{"compound": "gallium arsenide", "space_group": "#216", "system": "(110) equi-biaxial tensile straining with free Poisson relaxation perpendicular to the plane", "method": "DFT-r2SCAN", "distance between the Ga-As neighbours that the load stretches most (at 10% biaxial strain) [Å]": 2.674, "distance between the Ga-As neighbours that the load stretches most (at 12% biaxial strain) [Å]": 2.729, "distance between the Ga-As neighbours that the load stretches most (at 14% biaxial strain) [Å]": 2.784, "distance between the Ga-As neighbours that the load stretches most (at 16% biaxial strain) [Å]": 2.844, "distance between the Ga-As neighbours that the load stretches most (at 18% biaxial strain) [Å]": 2.906, "distance between the Ga-As neighbours that the load stretches most (at 20% biaxial strain) [Å]": 2.976}